First-principles data

Formula; Space group; Theory; Result
AsCl8Ga; P-4, #81; HSE06; theoretical smallest direct band-gap energy Eg,dir 2.73 eV
actinium oxide iodide; P4/nmm, #129; an optimally tuned hybrid (PBE-based); "tuned SR EXX fraction 46.0 %; Wannier spread Ω of the orbital used for tuning 2.54 Å²"